Relaxed structures from a DFT study of these cases:
- the reaction Y* + F* + HBr(g) → YBr* + HF(g) at a top Y atom (originally bonded to 8 F) on YF3(010)
- the reaction YBr* + 2 F* → Y vacancy + YF2Br(g) at a top Y atom (originally bonded to 8 F) on YF3(010)
- the reaction Y* + 3 F* → Y vacancy + YF3(g) at a top Y atom (originally bonded to 8 F) on YF3(010)
- the reaction Y* + 3 F* + HBr(g) → Y vacancy + YF2Br(g) + HF(g) at a top Y atom (originally bonded to 8 F) on YF3(010)
- the etch reaction YF3(s) + HBr(g) → YF2Br(g) + HF(g) of bulk YF3 (Pnma)
- the reaction Y* + F* + SiBr4(g) → YBr* + SiFBr3(g) at a top Y atom (originally bonded to 8 F) on YF3(010)
- the reaction Y* + 3 F* + SiBr4(g) → Y vacancy + YF2Br(g) + SiFBr3(g) at a top Y atom (originally bonded to 8 F) on YF3(010)
- a top Y atom (originally bonded to 8 F) carrying 1 Br (the surface has 1 F fewer) on YF3(010)

They can include metastable forms and reference structures, such as a clean host or a free molecule. Learned potentials proposed many of the starting structures, and made any amorphous part.

A slab (1 Br, 107 F and 36 Y atoms), relaxed in r2SCAN+rVV10 with the first 36 atoms held:
144
Lattice="13.0249 0 0 4.3416 12.7437 0 0 0 30" pbc="T T F"
F 1.567 1.014 6
F 5.909 1.014 6
F 10.25 1.014 6
F 4.946 4.2 6
F 9.287 4.2 6
F 13.629 4.2 6
F 5.909 7.386 6
F 10.25 7.386 6
F 14.592 7.386 6
F 4.946 10.572 6
F 9.287 10.572 6
F 13.629 10.572 6
F 3.89 0.137 7.216
F 8.231 0.137 7.216
F 12.573 0.137 7.216
F 2.623 3.323 7.216
F 6.965 3.323 7.216
F 11.306 3.323 7.216
F 3.889 6.509 7.216
F 8.231 6.509 7.216
F 12.573 6.509 7.216
F 6.965 9.695 7.216
F 11.306 9.695 7.216
F 15.648 9.695 7.216
Y 4.694 2.387 7.258
Y 9.035 2.386 7.258
Y 13.377 2.387 7.258
Y 6.161 5.572 7.258
Y 10.502 5.572 7.258
Y 14.844 5.572 7.258
Y 4.694 8.758 7.258
Y 9.035 8.758 7.258
Y 13.377 8.758 7.258
Y 6.161 11.944 7.258
Y 10.502 11.944 7.258
Y 14.844 11.944 7.258
F 1.623 1.06 8.569
F 5.962 1.058 8.568
F 10.301 1.055 8.571
F 4.895 4.247 8.572
F 9.235 4.245 8.573
F 13.577 4.243 8.57
F 5.961 7.427 8.572
F 10.3 7.428 8.578
F 14.639 7.429 8.574
F 4.897 10.611 8.573
F 9.233 10.614 8.57
F 13.574 10.612 8.573
F 3.828 2.147 9.392
F 8.16 2.143 9.386
F 12.502 2.136 9.385
F 2.692 5.335 9.395
F 7.039 5.33 9.399
F 11.379 5.332 9.389
F 3.82 8.511 9.392
F 8.158 8.511 9.388
F 12.496 8.509 9.398
F 7.031 11.702 9.384
F 11.37 11.694 9.389
F 15.72 11.696 9.386
Y 2.463 0.839 10.682
Y 6.801 0.833 10.676
Y 11.143 0.823 10.685
F 1.796 3.048 10.671
F 10.474 3.036 10.68
F 6.143 3.058 10.688
Y 4.054 4.029 10.686
Y 8.395 4.014 10.687
Y 12.735 4.008 10.677
F 4.726 6.235 10.691
F 9.068 6.235 10.702
F 13.394 6.229 10.701
Y 6.803 7.203 10.687
Y 11.14 7.2 10.7
Y 15.476 7.213 10.694
F 6.146 9.417 10.693
F 10.468 9.411 10.7
F 14.818 9.419 10.68
Y 4.052 10.389 10.685
Y 8.382 10.393 10.673
Y 12.731 10.385 10.693
F 4.717 12.603 10.682
F 9.05 12.611 10.681
F 13.399 12.596 10.68
F 8.165 2.129 11.969
F 12.499 2.127 11.971
F 3.817 2.164 11.979
F 2.691 5.339 11.981
F 7.064 5.343 12.001
F 11.353 5.298 11.96
F 3.83 8.512 11.977
F 8.192 8.499 11.973
F 12.491 8.5 11.983
F 7.016 11.702 11.966
F 11.366 11.71 11.969
F 15.71 11.684 11.974
F 10.298 1.032 12.799
F 1.624 1.061 12.793
F 5.959 1.081 12.784
F 9.23 4.217 12.806
F 13.59 4.21 12.78
F 4.903 4.273 12.801
F 5.981 7.432 12.809
F 14.654 7.465 12.813
F 4.885 10.614 12.801
F 9.193 10.646 12.778
F 13.573 10.584 12.804
F 10.338 7.407 12.907
F 12.621 6.417 14.027
F 8.217 0.125 14.145
F 12.574 0.124 14.148
F 3.885 0.169 14.133
Y 9.015 2.343 14.112
Y 4.698 2.414 14.108
Y 13.385 2.372 14.108
F 6.966 3.327 14.141
F 11.308 3.285 14.134
Y 10.551 5.476 14.105
Y 6.195 5.585 14.129
Y 14.835 5.575 14.103
Y 13.303 8.728 14.147
Y 4.681 8.756 14.116
Y 9.014 8.81 14.094
F 6.961 9.699 14.124
F 11.26 9.767 14.06
Y 6.161 11.945 14.107
Y 14.842 11.91 14.113
Y 10.48 11.973 14.094
F 2.63 3.331 14.168
F 3.886 6.525 14.168
F 8.314 6.536 14.234
F 15.65 9.694 14.19
F 9.241 10.624 15.341
F 1.566 1.006 15.37
F 5.912 1.043 15.36
F 10.241 0.981 15.367
F 9.295 4.144 15.363
F 4.967 4.226 15.371
F 13.607 4.19 15.352
F 5.926 7.397 15.368
F 14.536 7.364 15.379
F 4.964 10.567 15.372
F 13.593 10.553 15.365
Br 10.628 7.513 16.155

A slab (1 Br, 107 F and 36 Y atoms), relaxed in r2SCAN+rVV10 with the first 36 atoms held:
144
Lattice="13.0249 0 0 4.3416 12.7437 0 0 0 30" pbc="T T F"
F 1.567 1.014 6
F 5.909 1.014 6
F 10.25 1.014 6
F 4.946 4.2 6
F 9.287 4.2 6
F 13.629 4.2 6
F 5.909 7.386 6
F 10.25 7.386 6
F 14.592 7.386 6
F 4.946 10.572 6
F 9.287 10.572 6
F 13.629 10.572 6
F 3.89 0.137 7.216
F 8.231 0.137 7.216
F 12.573 0.137 7.216
F 2.623 3.323 7.216
F 6.965 3.323 7.216
F 11.306 3.323 7.216
F 3.889 6.509 7.216
F 8.231 6.509 7.216
F 12.573 6.509 7.216
F 6.965 9.695 7.216
F 11.306 9.695 7.216
F 15.648 9.695 7.216
Y 4.694 2.387 7.258
Y 9.035 2.386 7.258
Y 13.377 2.387 7.258
Y 6.161 5.572 7.258
Y 10.502 5.572 7.258
Y 14.844 5.572 7.258
Y 4.694 8.758 7.258
Y 9.035 8.758 7.258
Y 13.377 8.758 7.258
Y 6.161 11.944 7.258
Y 10.502 11.944 7.258
Y 14.844 11.944 7.258
F 1.621 1.059 8.573
F 5.959 1.061 8.572
F 10.302 1.058 8.569
F 4.894 4.242 8.572
F 9.239 4.243 8.574
F 13.58 4.242 8.578
F 5.96 7.426 8.573
F 10.304 7.426 8.573
F 14.644 7.427 8.57
F 4.895 10.615 8.57
F 9.235 10.614 8.571
F 13.572 10.617 8.569
F 3.816 2.145 9.4
F 8.162 2.148 9.395
F 12.5 2.146 9.389
F 2.696 5.326 9.389
F 7.034 5.326 9.393
F 11.383 5.322 9.396
F 3.823 8.514 9.384
F 8.163 8.512 9.387
F 12.505 8.508 9.388
F 7.038 11.7 9.388
F 11.367 11.703 9.39
F 15.718 11.697 9.384
Y 2.462 0.828 10.686
Y 6.8 0.84 10.689
Y 11.141 0.826 10.676
F 1.787 3.048 10.702
F 6.128 3.048 10.691
F 10.483 3.044 10.699
Y 4.052 4.019 10.688
Y 8.401 4.026 10.693
Y 12.74 4.014 10.701
F 4.711 6.232 10.694
F 9.061 6.233 10.68
F 13.409 6.224 10.699
Y 2.468 7.208 10.674
Y 6.805 7.204 10.686
Y 11.148 7.197 10.691
F 6.143 9.417 10.682
F 10.481 9.416 10.683
F 14.821 9.42 10.677
Y 4.056 10.39 10.683
Y 8.398 10.386 10.684
Y 12.727 10.392 10.676
F 4.724 12.599 10.676
F 9.055 12.613 10.689
F 13.395 12.605 10.673
F 12.525 2.113 11.961
F 3.795 2.155 12.002
F 8.16 2.154 11.98
F 2.662 5.314 11.973
F 7.026 5.328 11.977
F 11.386 5.312 11.981
F 3.836 8.514 11.966
F 8.175 8.505 11.974
F 12.507 8.52 11.967
F 7.04 11.689 11.973
F 11.368 11.71 11.977
F 15.723 11.694 11.969
F 1.626 1.03 12.805
F 10.287 1.034 12.778
F 5.951 1.078 12.803
F 4.876 4.248 12.81
F 9.222 4.278 12.812
F 5.971 7.429 12.802
F 10.309 7.398 12.802
F 14.679 7.459 12.779
F 4.906 10.608 12.796
F 9.234 10.61 12.797
F 13.569 10.629 12.783
F 13.542 4.222 12.907
F 11.258 3.237 14.033
F 3.897 0.131 14.145
F 12.567 0.11 14.139
Y 13.331 2.292 14.106
Y 4.666 2.398 14.129
Y 9.038 2.391 14.103
Y 10.57 5.543 14.145
Y 6.178 5.572 14.117
Y 14.865 5.623 14.095
F 3.892 6.512 14.125
F 12.615 6.572 14.061
Y 9.058 8.739 14.111
Y 4.691 8.754 14.109
Y 13.379 8.778 14.095
F 11.305 9.701 14.14
F 15.652 9.72 14.135
Y 6.193 11.904 14.113
Y 14.832 11.943 14.105
Y 10.492 11.954 14.11
F 8.219 0.145 14.158
F 2.546 3.349 14.232
F 6.964 3.336 14.166
F 8.235 6.517 14.189
F 6.978 9.672 14.152
F 14.628 7.435 15.34
F 1.569 0.961 15.361
F 5.888 1.029 15.371
F 10.261 1.012 15.355
F 4.933 4.211 15.368
F 9.333 4.183 15.378
F 5.886 7.377 15.375
F 10.3 7.375 15.361
F 4.961 10.555 15.371
F 9.286 10.568 15.363
F 13.621 10.581 15.363
Br 13.264 4.32 16.161

A molecule (1 Br, 2 F and 1 Y atoms), relaxed in r2SCAN+rVV10:
4
pbc="F F F"
Y -0.081 -0.107 -0.033
F -0.004 -0.949 -1.818
F -1.361 -0.883 1.256
Br 1.446 1.939 0.595
